First-principles data

bixbyite indium sesquioxide, (N_O–Zn_In) defect complex, charge +2, spin 1, on the In site with 6 O at a mean 2.19 Å, about C1 symmetry, nucleus: In with 5 O at 2.10 to 2.17 Å, 3.35 Å from the atom with the most spin / r²SCAN on HSE06 geometries / e²Qq/h of ¹¹⁵In 212 MHz / Voronoi spin population of the atom 0.009 electrons